Computed values

high-pressure uranic oxide was studied in r²SCAN, where its principal component of the electric field gradient at the uranium site equals 52.0 ×10²¹ V/m² and its U-site field-gradient asymmetry parameter equals 0.21.